{"compound": "amorphous Si65Sr20B15 oxynitride with 47% N", "method": "r2SCAN+rVV10", "remark": "a learned potential made the glass", "average Z*(B) [e]": 1.88, "average Z*(N) [e]": -2.18, "average Z*(O) [e]": -1.87, "average Z*(Si) [e]": 3.14, "average Z*(Sr) [e]": 2.47}
{"compound": "amorphous Sb31Ge11S33Se25", "method": "r2SCAN+rVV10", "remark": "a learned potential made the glass; this method failed its lab check; its conductivities tend to be low", "Allen–Feldman thermal conductivity κAF at T = 600 K [W m⁻¹ K⁻¹]": 0.168}